Calculated properties

formula, case, theory, remark, work function change upon adsorption [eV], absolute Hirshfeld spin moment of the adsorbate [μB]
XeF2 adsorbed on the clean Ti(0001) surface, "coverage 0.84 per nm², reacted: split into Xe (unbound) and 2 × F (on Ti), 2 Xe-F bonds opened", r2SCAN+rVV10, the slab's magnetism is unchecked; the slab's magnetism is probably much exaggerated, -0.17, 0.17